DFT results

Formula  Symmetry  Theory  Result
Ca3Ga3Ge2  #63  r²SCAN  ε_2 at 0.5 eV excluding the intraband (Drude) term 17; ε_2 at 0.75 eV excluding the intraband (Drude) term 23; ε_2 at 1 eV excluding the intraband (Drude) term 17; ε_2 at 1.25 eV excluding the intraband (Drude) term 17; ε_2 at 1.5 eV excluding the intraband (Drude) term 15; ε_2 at 2 eV excluding the intraband (Drude) term 17
LaMg2Rh2  P4/mbm  r²SCAN  ε_2 at 3 eV excluding the intraband (Drude) term 17; ε_2 at 5 eV excluding the intraband (Drude) term 6.7
Mg6Cu16Si7-type Zr6Ni16Ge7  -  r²SCAN  ε_2 at 3 eV excluding the intraband (Drude) term 14; ε_2 at 5 eV excluding the intraband (Drude) term 7.2
Mn7C3  #62  r²SCAN  ε_2 at 3 eV excluding the intraband (Drude) term 16; ε_2 at 5 eV excluding the intraband (Drude) term 9.0
Ca3Ni3Al  #63  r²SCAN  ε_2 at 0.5 eV excluding the intraband (Drude) term 79; ε_2 at 0.75 eV excluding the intraband (Drude) term 40; ε_2 at 1 eV excluding the intraband (Drude) term 24; ε_2 at 1.25 eV excluding the intraband (Drude) term 20; ε_2 at 1.5 eV excluding the intraband (Drude) term 17; ε_2 at 2 eV excluding the intraband (Drude) term 13
Sc2MgSiC  #123  r²SCAN  ε_2 at 3 eV excluding the intraband (Drude) term 16; ε_2 at 5 eV excluding the intraband (Drude) term 7.4
Ho3CrB7  #63  r²SCAN  ε_2 at 3 eV excluding the intraband (Drude) term 12; ε_2 at 5 eV excluding the intraband (Drude) term 8.0
FeRhPdPt  #119  r²SCAN  ε_2 at 3 eV excluding the intraband (Drude) term 16; ε_2 at 5 eV excluding the intraband (Drude) term 5.4